{"formula": "orthorhombic perovskite NaUO3", "xc": "r2SCAN+U", "longitudinal speed of sound [km s⁻¹]": 4.83, "transverse elastic wave velocity vt [km s⁻¹]": 2.83, "average elastic wave velocity vm [km s⁻¹]": 3.14, "Debye temperature TD [K]": 387, "theoretical minimum κL [W/m-K]": 1.0}
{"formula": "9R-CsNiF3", "xc": "r2SCAN+U", "Néel point [K]": 52, "T_ord (mean field) [K]": 106, "Curie–Weiss temperature [K]": -55, "magnon bandwidth [meV]": 30, "maximum magnon propagation speed [km s⁻¹]": 3.8, "magnon velocity (minimum) [km s⁻¹]": 2.6, "measured": "CsNiF3 (2H, P63/mmc): Curie-Weiss temperature 22 K (Curie-Weiss fit, 70-300 K); CsNiF3 (BaNiO3 type, P63/mmc): Néel temperature 2.61 K (three-dimensional ordering of ferromagnetic chains)"}
{"formula": "Al1 Sr1", "sg": "R-3m, rhombohedral", "xc": "r2SCAN+rVV10", "density of electronic states at εF [per eV per atom]": 0.40}
{"formula": "Sr2Mg3Ga2", "sg": "C2/m", "xc": "r²SCAN", "lightness in the CIE L*a*b* color space": 82, "a* (CIELAB colour)": 1, "yellowness (b*)": 3, "chroma C*": 3}
{"formula": "CsRb2CaCl5", "sg": "Immm", "xc": "r2SCAN+rVV10", "mean Bader atomic volume of cesium [Å3]": 40.9, "mean Bader atomic volume of rubidium [Å3]": 28.3, "mean Bader atomic volume of calcium [Å3]": 12.5, "mean Bader atomic volume of chlorine [Å3]": 36.0}
{"formula": "F6 Sn1 Tl1 V1", "sg": "P1, triclinic", "xc": "r2SCAN+U", "Vzz(Tl) [×10²¹ V/m²]": -3.84, "EFG asymmetry (Tl)": 0.27, "Vzz(Sn) [×10²¹ V/m²]": -15.6, "EFG asymmetry (Sn)": 0.38, "Vzz(V) [×10²¹ V/m²]": -8.41, "EFG asymmetry (V)": 0.24}
{"formula": "As2 K2 S6 Zr1", "sg": "P-3, trigonal", "xc": "r2SCAN+rVV10", "electron eff. mass (ab plane) [m_0]": 1.2, "effective mass of electrons along the crystallographic c axis [m_0]": 7.0}
{"formula": "Se1 Ti3", "sg": "P4_2/n, tetragonal", "xc": "r²SCAN", "mean Bader atomic volume of titanium [Å3]": 14.2, "mean Bader atomic volume of selenium [Å3]": 22.2}
{"formula": "Ca1 Cu1 Gd1 S1 Se2", "sg": "Cmcm, orthorhombic", "xc": "r²SCAN", "calculated direct band gap [eV]": 1.63}
{"formula": "Ca1 Fe1 Mn2 O10 Sr3", "sg": "I4mm, tetragonal", "xc": "r2SCAN+U", "calculated band gap [eV]": 0.00}
{"formula": "Ca2 N4 W1 Zn1", "sg": "Pmn2_1, orthorhombic", "xc": "r²SCAN", "remark": "elastically unstable", "crystal density [g cm⁻³]": 5.29}
{"formula": "C1 Mn1 N2", "sg": "R-3m, rhombohedral", "xc": "r²SCAN", "largest spin magnetic moment in an atom-centered sphere [μB]": 4.19}
{"formula": "Sc1 Te8 Y6", "sg": "Fm-3m, cubic", "xc": "r2SCAN+rVV10", "calculated band gap [eV]": 0.00}
{"formula": "Rb2VF6", "sg": "Immm", "xc": "r2SCAN+U", "effective hole mass parallel to a [m_0]": 24}
{"formula": "I2 In1 Tl1", "sg": "Amm2, orthorhombic", "xc": "r2SCAN+rVV10", "11 component of the elastic stiffness tensor in Voigt notation [GPa]": 25.4, "12 component of the elastic stiffness tensor in Voigt notation [GPa]": 19.6, "13 component of the elastic stiffness tensor in Voigt notation [GPa]": 10.0, "22 component of the elastic stiffness tensor in Voigt notation [GPa]": 29.1, "23 component of the elastic stiffness tensor in Voigt notation [GPa]": 10.9, "33 component of the elastic stiffness tensor in Voigt notation [GPa]": 35.4}
{"formula": "ordered Ba0.5Ca2.5Ag", "sg": "Immm, orthorhombic", "xc": "r²SCAN", "44 component of the elastic stiffness tensor in Voigt notation [GPa]": 9.2, "55 component of the elastic stiffness tensor in Voigt notation [GPa]": 8.8, "66 component of the elastic stiffness tensor in Voigt notation [GPa]": 12.0}
{"formula": "Pd3 Sn4 Y2 Zn1", "sg": "P-4m2, tetragonal", "xc": "r²SCAN", "unscreened plasma frequency [eV]": 4.32, "rms Fermi velocity ⟨v_F²⟩^(1/2) [×10⁵ m/s]": 6.48, "λ × ρ0 [×10⁻¹⁶ Ω m²]": 18.0, "ωp,min [eV]": 3.39, "plasma frequency along the direction where it is highest [eV]": 4.72, "ρλ along the most favorable axis [×10⁻¹⁶ Ω m²]": 15.2}
{"formula": "Hf6Fe16Si7", "sg": "Fm-3m", "xc": "r²SCAN", "DOS at EF with SOC [per eV per atom]": 0.69, "cohesion energy calculated with SO coupling [eV per atom]": 5.31}
{"formula": "ordered BaGa2.5Al1.5", "sg": "Ibam, orthorhombic", "xc": "r²SCAN", "dip position in the reflection spectrum [nm]": 740, "R at the reflectance dip [%]": 56}
{"formula": "RbBa2PaO5", "sg": "Immm", "xc": "r2SCAN shifted to the HSE06 gap", "refractive index for 589 nm light polarised parallel to the a-axis": 1.87, "refractive index along the b axis at 589 nm": 1.87, "refractive index at 589 nm for light polarized along c": 1.94}
{"formula": "Ag1 Pd6 V1", "sg": "P4/mmm, tetragonal", "xc": "r²SCAN", "magnetic moment per atom [μB/atom]": 0.00}
{"formula": "B2 Mg1 O6 Pb1", "sg": "R-3, rhombohedral", "xc": "HSE", "calculated band gap [eV]": 3.58}
{"formula": "Ca3SbN", "sg": "Pm-3m", "xc": "r2SCAN shifted to the HSE06 gap", "zero-frequency electronic refractive index": 2.85, "ion-clamped dielectric constant": 8.11, "index of refraction at 589 nm": 3.13, "direct optical absorption onset E_onset at 1 μm⁻¹ [eV]": 1.12, "calculated absorption threshold measured from the band-gap energy [eV]": 0.02, "direct optical absorption onset E_onset at 10 μm⁻¹ [eV]": 2.45}
{"formula": "Al1 In1 Sr1", "sg": "Ima2, orthorhombic", "xc": "r²SCAN", "44 component of the elastic stiffness tensor in Voigt notation [GPa]": 32.1, "55 component of the elastic stiffness tensor in Voigt notation [GPa]": 31.5, "66 component of the elastic stiffness tensor in Voigt notation [GPa]": 38.7}
{"formula": "Ag2Au8Ge", "sg": "P4/mmm", "xc": "r²SCAN", "partial DOS of Ag 4d states at EF per eV and Ag atom": 0.046, "partial DOS of Au 5d states at EF per eV and Au atom": 0.094, "partial DOS of Ge 4s states at EF per eV and Ge atom": 0.093, "partial DOS of Ge 4p states at EF per eV and Ge atom": 0.54}
{"formula": "La2 O8 S2 Ta3", "sg": "Pnnm, orthorhombic", "xc": "r2SCAN shifted to the HSE06 gap", "calculated absorption threshold measured from the band-gap energy [eV]": 0.24, "direct optical absorption onset E_onset at 10 μm⁻¹ [eV]": 2.86, "α_dir(589 nm) [per μm]": 1.1, "ideal solar cell efficiency for a 0.5 μm thick absorber with direct absorption only [%]": 16.8}
{"formula": "La4 Sb3 Te1", "sg": "I4/mmm, tetragonal", "xc": "r2SCAN+rVV10", "Im ε_inter at ħω = 0.5 eV": 1.9, "Im ε_inter at ħω = 0.75 eV": 0.47, "Im ε_inter at ħω = 1 eV": 0.31, "Im ε_inter at ħω = 1.25 eV": 1.9, "Im ε_inter at ħω = 1.5 eV": 5.4, "Im ε_inter at ħω = 2 eV": 8.6}
{"formula": "Ga5 Ru6 Ti1", "sg": "Cmmm, orthorhombic", "xc": "r²SCAN", "titanium 3d occupation number per atom": 2.7, "EF-referenced center of mass of the occupied Ti 3d partial DOS [eV]": -2.34, "ruthenium 4d occupation number per atom": 7.5, "EF-referenced center of mass of the occupied Ru 4d partial DOS [eV]": -2.14, "gallium 4s occupation number per atom": 1.0, "EF-referenced center of mass of the occupied Ga 4s partial DOS [eV]": -7.39}
{"formula": "Bi8 Co1 Pt3", "sg": "P2/m, monoclinic", "xc": "r2SCAN+rVV10", "Im ε_inter at ħω = 3 eV": 17, "Im ε_inter at ħω = 5 eV": 6.4}
{"formula": "As2 Ni2 Sc1", "sg": "P4/nmm, tetragonal", "xc": "r²SCAN", "volume-normalised absorption cross-section of a small spherical particle in water over 400–700 nm [μm²/μm³]": 17, "volume-normalised absorption cross-section of a small spherical particle in water over 700–1350 nm [μm²/μm³]": 4.4}
{"formula": "Ba1 In5 Pd1 Pt1", "sg": "Imm2, orthorhombic", "xc": "r²SCAN", "partial DOS of Ba 5d states at EF per eV and Ba atom": 0.27, "partial DOS of Pd 4d states at EF per eV and Pd atom": 0.14, "partial DOS of Pt 5d states at EF per eV and Pt atom": 0.18, "partial DOS of In 5s states at EF per eV and In atom": 0.043, "partial DOS of In 5p states at EF per eV and In atom": 0.25}
{"formula": "Cl6 Cs1 Fe1 Y1", "sg": "C2, monoclinic", "xc": "r2SCAN+U+rVV10", "electron effective mass at 7° from the normal to the bc plane [m_0]": 11}